Simulation summary

- an adatom of Ti on free-standing monolayer GaS: HSE06 (remark: such sites, shapes and spins missed their lab check) Δz of Ti above the outermost atomic plane (q = +1) 1.47 Å, Bader net charge on titanium in charge state +1 1.06 e, total magnetic moment (spin only) in charge state 0 0.0 μB, nearest-neighbour Ti–S distance in charge state 0 2.17 Å, Bader net charge on titanium in charge state 0 1.39 e, total magnetic moment (spin only) in charge state -1 1 μB
- amorphous Al2O3 with 7.2 OH per nm², bis(tert-butylimido)bis(dimethylamido)molybdenum adsorbed on a full inhibitor layer of butylphosphonic acid (bound by BuPO3H2 + OH* → PC4H10O3* + H2O; 5.4 per nm²), less one molecule per cell,, 1.11 nm² cell: r2SCAN+rVV10 (remark: not checked against measurements; crowded by its periodic images; one patch of a glass that a learned potential made; the reference layer relaxed to a lower form; the slab has a lower form) molecular adsorption energy (negative if bound) -0.92 eV
- gaseous isopropylamine (iPrNH2), C atom (bonded to 3 H and C; one of 2 alike), gas phase, single molecule: r2SCAN ΔSCF on r2SCAN+rVV10 geometries C 1s core ionization energy (vacuum-level reference, calibrated using one measured peak) 290.44 eV, shift in C 1s core ionisation energy relative to carbon attached to 4 H in CH4 gas -0.40 eV, initial-state contribution to the C 1s core-level shift relative to C bonded to 4 H in gas-phase CH4 0.14 eV, C 1s core-level shift minus its initial-state part, relative to C bonded to 4 H in gas-phase CH4 -0.54 eV
- amorphous In-Ga mixed oxide with a molar In-to-Ga ratio of 3:1, Ga atom (bonded to 4 O; 2.86 Å from the defect) at an O vacancy (charge +2; the missing O was bonded to 2 In and 1 Ga; nearest metals In at 2.5 Å, In at 2.6 Å, Ga at 2.9 Å, Ga at 3.1 Å and In at 3.5 Å): r²SCAN (remark: such values missed their lab check; a learned potential made the glass) NQCC C_Q for Ga-71 -9.1 MHz, asymmetry ηQ of the quadrupole coupling tensor 0.80
- Sn(NMe2)4 adsorbed on hydroxylated monoclinic HfO2(-111), with 2.3 terminal OH and 2.3 bridging OH per nm², coverage 0.76 × 10¹⁴ cm⁻², molecular state: r2SCAN+rVV10 (remark: at best metastable, as a reacted form is lower in r2SCAN+rVV10) net QTAIM charge of the adsorbate 0.07 e, vacuum level shift ΔE_vac due to adsorption -0.36 eV
- a-InGaZnO4, Ga atom (bonded to 6 O at 1.94 to 2.18 Å), defect-free, melt-quenched sample 7: LAK on r2SCAN geometries (remark: such values missed their lab check; a learned potential made the glass) NQCC C_Q for Ga-71 13.3 MHz
- amorphous Si3N4 with 4.3×10¹⁴ cm⁻² NH2 and 4.3×10¹⁴ cm⁻² NH, reaction Ru(PhEt)(Et-chd) → Ru(PhEt)* + Et-chd (Ru(PhEt)(Et-chd) = (1-ethyl-1,4-cyclohexadiene)(ethylbenzene)ruthenium), 1.16 nm² of surface per supercell: rev-vdW-DF2//r2SCAN+rVV10 (remark: r2SCAN+rVV10 missed its lab check on barriers; a lower path may exist; an approximate top, which may be no true saddle; crowded by its periodic images; its edge-sharing tetrahedra may be unusually reactive; one patch of a glass that a learned potential made; the slab has a lower form) ΔE‡ (from the adsorbed state) 2.38 eV
- Ta(NH)Br5(ads) → Ta(NH)Br4(ads) + Br(ads) on ε-TaN(10-11) (N termination): rev-vdW-DF2 (remark: this method puts whole depositions too far uphill) energy change of the surface reaction, each species adsorbed on its own -2.84 eV
- the gas-phase ion-pair formation e⁻ + AsHBr → AsBr⁺ + H⁻ + e⁻: PBE0-D3(BJ)//ωB97X-D3(BJ) (remark: not checked against measurements) thermochemical threshold at 0 K 10.88 eV
- Si(100)-(2×1):H,OH (one OH and one H per dimer, every OH on the same side of the row) after substituting Cl for 1.7 OH per nm², removal of one surface atom as SiCl(g), periodic surface cell, 1.18 nm² in area: RPBE//r2SCAN+rVV10 (remark: not checked against measurements; an upper bound) E_removal (easiest site found, any ligands from the surface) 5.19 eV
- amorphous oxide with a metal composition of In:Ga:Zn = 10:1:1, O atom (bonded to 2 In, 1 Ga and 1 Zn at 1.83 to 2.22 Å), defect-free, melt-quenched sample 2: HSE06 on r2SCAN geometries (remark: such values missed their lab check; a learned potential made the glass; the sign means little, as η is near 1) ¹⁷O QCC (C_Q) 2.22 MHz
- gas-phase reaction Se(OiPr)2 → Se(OiPr) + OiPr: ωB97M-V//PBE0-D3(BJ) (remark: not checked against measurements) bond dissociation energy at 298 K (as an enthalpy) 243.2 kJ mol⁻¹, ΔGr at 298 K and 1 bar 183 kJ mol⁻¹, ΔGr at 500 K and 1 bar 141 kJ mol⁻¹, ΔGr at 700 K and 1 bar 99 kJ mol⁻¹
- gas-phase dissociative electron attachment e⁻ + CuCl(PMe3) → Cu(PMe3)⁻ (as loosely held pieces) + Cl: B2GP-PLYP-D3(BJ)//ωB97X-D3(BJ) (remark: not checked against measurements) thermochemical threshold at 0 K 4.76 eV
- hexagonal cadmium selenide, Mo dopant on a Cd site (Mo_Cd), μi = μi(pure element) for every species: r2SCAN+rVV10 with HSE06 band edges (remark: not checked against measurements) defect formation energy E^f for a mid-gap Fermi level 2.21 eV, thermodynamically stable charge state at EF = E_VBM + Eg/2 2 e
- AbC AcB-stacked antiparallel bilayer PtSe2, out-of-plane pressure of 1 GPa, stacking labeled bottom to top, anions in uppercase: rev-vdW-DF2 with spin-orbit coupling (remark: not checked against measurements) electrostatic potential offset Δφ of the upper layer relative to the lower (averaged over atomic positions) 87.6 mV
- •Ga≡N3 defect near the interface of Si3N4 on polar-face GaN, in the GaN, 0.6 Å away from interface 1 with Si3N4, gallium face (0001): HSE06 (remark: one site in one model; the defect moves or rebonds away from this site; this method failed its lab check on Si and SiC) trap energy ET − EV for the +1/-1 transition, with respect to the GaN valence band 2.44 eV, thermodynamic transition level (+1/-1), energy below the conduction band edge of GaN 0.78 eV, ε(+1/-1) − E_VBM, a-Si3N4 1.90 eV, trap level (+1/-1) below EC of a-Si3N4 2.54 eV
- wurtzite ZnO (P63mc), Mg on Zn's site next to Si on Zn's site, charge +2: r²SCAN net Bader charge of one oxygen atom located 3.4 Å from the centre of the defect -1.36 e, 2-atom average of the Zn net atomic charge (Bader) at 4.3 Å from the defect center 1.28 e, 2-atom average of the Zn net atomic charge (Bader) at 4.6 Å from the defect center 1.28 e
- the reaction Si(CH3)(OC(CF3)(CHC(CF3)(O)))* → hfac* + SiCH3* on Ir(111), hfac: hexafluoroacetylacetonate: optB88-vdW//rev-vdW-DF2 (remark: the same calculation in rev-vdW-DF2 missed its lab check) activation energy from the adsorbed reactant 0.60 eV
- AlN (wurtzite), B content 8.33% of all cation sites, B in alternate (0001) layers only, unstrained Al44B4N48 supercell: r2SCAN+rVV10 V per cation 19.92 Å^3, c-to-a ratio 1.601, mean wurtzite u value 0.3813
- an isolated pair of neutral Li and Sb atoms, lowest electronic state found, head-on collision, by centre-of-mass energy: scalar-relativistic MP2 (remark: not checked against measurements) minimum interatomic separation R_min in a collision at 1 eV 1.868 Å, minimum interatomic separation R_min in a collision at 3 eV 1.681 Å, minimum interatomic separation R_min in a collision at 10 eV 1.340 Å, minimum interatomic separation R_min in a collision at 30 eV 1.036 Å, minimum interatomic separation R_min in a collision at 100 eV 0.761 Å, minimum interatomic separation R_min in a collision at 300 eV 0.534 Å
- two-atom system of uncharged F and Xe in free space, lowest-energy state found, with respect to the isolated atoms: scalar-relativistic PBE0 (remark: not checked against measurements) E_int at R = 1.8 Å 1.086 eV, E_int at R = 2 Å 0.007 eV, E_int at R = 2.2 Å -0.333 eV
- gas-phase reaction WOF4 + N2H4 → WO(NH2NH)F3 + HF: ωB97M-V//ωB97X-D3(BJ) transmission coefficient κ (Eckart tunneling, highest TS, 100 °C) 1, transmission coefficient κ (Eckart tunneling, highest TS, 200 °C) 1, transmission coefficient κ (Eckart tunneling, highest TS, 300 °C) 1, transmission coefficient κ (Eckart tunneling, highest TS, 400 °C) 1
- second transition state in the aqueous cleavage of the Ti-O bond of Ti(OH)3-OSi(OH)3 (a cluster model of a silicate of Ti) by H3PO4, 3 further explicit waters, etchant at 1 mol/L, a path on which the metal first binds the new group; at this point: H transfer: B3LYP-D4/C-PCM Ti(central)–O(leaving) bond length 2.048 Å, imaginary frequency (absolute value) 495 cm-1
- amorphous oxide with a metal composition of In:Ga:Zn = 1:1:2, H atom (neighbours Zn at 1.83 Å (which has 3 O), In at 1.88 Å (5 O); nearest O at 2.58 and 2.62 Å) at an O vacancy holding one H (charge 0; as H on metal; the missing O was bonded to 2 In and 2 Zn; nearest metals In at 1.9 Å, Zn at 2.0 Å, Zn at 2.2 Å, In at 2.7 Å and Zn at 3.5 Å): HSE06 on r2SCAN geometries (remark: a learned potential made the glass; this form is never the stable one in HSE06) s-orbital spin population in the atom's PAW sphere 0.014 electrons
- Bi_5 cluster on graphene, without surface reaction: rev-vdW-DF2 (remark: the same calculation in r2SCAN+rVV10 missed its lab check) energy of the heaped or upright form less the flat-lying form -0.82 eV
- ABC-type thermal ALD of RhAl on Al/Rh-terminated RhAl(110) (A = [RhCl(CO)2]2, B = Al(CH3)2Cl, C = H2), doses: 10 Pa for 2 s then 100 Pa for 10 s then 100 Pa for 10 s, with 5 s purges: a mean-field microkinetic model on rev-vdW-DF2 (worse than guessing on published processes) (remark: this model missed its lab check; growth from the precursor alone may be false; the model has no sink for the precursor's carbon, so any that stays limits growth; self-limited growth; the cycles swing, perhaps falsely, and their mean is taken) net Al growth per cycle at 200 °C 7.7 atoms/nm², net Rh growth per cycle at 200 °C 9.0 atoms/nm²
- first intermediate in the aqueous cleavage of the Ti-O bond of Ti(OH)3-OTi(OH)3 (a cluster model of TiO2) by HO2⁻ (keeping its O-O bond), 3 further explicit waters, etchant at 1 mol/L, a path on which the metal first binds the new group; at this point: with the bond whole and a new group other than water on the metal: B3LYP-D4/C-PCM Ti(central)–O(leaving) bond length 1.919 Å
- amorphous In-Ga oxide (In:Ga = 1:5), Ga atom (neighbours O at 1.83, 1.84 and 1.85 Å; H at 1.63 Å; nearest metal Ga at 2.75 Å; 1.63 Å from the defect) at an O vacancy holding one H (charge +1; as H on metal; the missing O was bonded to 3 Ga; nearest metals Ga at 1.8 Å, Ga at 1.8 Å, Ga at 2.2 Å, Ga at 3.5 Å and Ga at 3.9 Å): r2SCAN ΔSCF (remark: not checked against measurements; a learned potential made the glass; without the cell's charged background, about 0.2 eV higher per unit of positive charge) Ga 2p chemical shift in binding energy, referenced to the average of all Ga sites in the defect-free film 0.32 eV
- hexagonal lanthanum oxide (P-3m1), Mn dopant on a La site (Mn_La), net magnetization 2 μB (q = +2), 3 μB (q = +1): DD-r2SCAN (remark: one charge is never the lowest (negative U); such values missed their lab check) E(q = +2, Req of q = +1) − E(q = +2, Req of q = +2) 1.43 eV, Huang–Rhys S of the final charge state +2 after a vertical transition at the geometry of charge state +1 38, effective mode energy in charge state +2, one-dimensional +2/+1 configuration coordinate 34 meV, E(q = +1, Req of q = +2) − E(q = +1, Req of q = +1) 1.60 eV, Huang–Rhys S of the final charge state +1 after a vertical transition at the geometry of charge state +2 44, effective mode energy in charge state +1, one-dimensional +2/+1 configuration coordinate 33 meV
- Zn-Hf co-doped wurtzite AlN with 16.7% Zn and 16.7% Hf on the cation sites, (0001)-oriented film at +3% biaxial strain, single Al32Zn8Hf8N48 special quasirandom structure: r2SCAN+rVV10 (remark: this method missed its lab check) kt^2 26.2 %
- single Li atom on freestanding monolayer 1H-TaS2 with a V_Ta defect: rev-vdW-DF2 (remark: not checked against measurements; a trap on the path costs more to leave) through-sheet diffusion barrier from where the atom lands 0.26 eV
- gaseous GeH3(SiMe3), name: (trimethylsilyl)germane: r2SCAN-D4//ωB97X-D3(BJ) (remark: this method's mean absolute error is over its lab check's limit) vertical ionization energy 9.19 eV